Simulation summary

Q: What does r2SCAN+SOC give for Ca6PdBi2 (P-62m)?
A: The calculated bandgap energy is 0.00 eV.

Task: estimate the DSH result for the La(Sr) defect in Na2SrO2 (P-3m1) (sublattice concentration 1/6).
Answer: calculated largest eigenvalue gap in the neighborhood of the Fermi level 4.236 eV and calculated electronic gap between occupied and empty levels 0.000 eV

Q: What does WC give for TaV5C4 (C2/m)?
A: The average DOS within approximately ±0.2 eV of the Fermi level is 0.585 states/eV per atom.

Task: estimate the DFT-HSE06 result for a vanadium-for-Ti substitution (site 1 of 4) in Ti4Pt4Ge3Si (R3m) (sublattice concentration 1/12).
Answer: calculated electronic gap between occupied and empty levels 1.118 eV, total spin magnetic moment of the cell 1 Bohr magnetons and largest local spin magnetic moment μ_spin 1.508 Bohr magnetons

Task: estimate the DFT-PBEsol result for the neutral Cl(i) defect in K2NaSbCl6 (R3) (cell size N_atoms = 30).
Answer: total spin magnetic moment of the cell 1 Bohr magnetons and largest local spin magnetic moment μ_spin 0.193 Bohr magnetons

Task: estimate the DFT-r2SCAN result for the Ba(Cs) defect (site 2 of 2) in CsFeF4 (P4/nmm) (sublattice concentration 1/4) (remark: not the ground state).
Answer: total spin magnetic moment of the cell 19 Bohr magnetons and largest local spin magnetic moment μ_spin 4.172 Bohr magnetons

Q: What does DFT-PBEsol give for a thin (010)-oriented layer of Ba2YS3 (ca. 13 Å thick, in the ordered crystal's own setting, outermost S sites occupied by O)?
A: The work function φ is 2.41 eV.

Task: estimate the DFT-PBEsol result for Hf3Te (P1).
Answer: average DOS within approximately ±0.4 eV of the Fermi level 0.674 states/eV per atom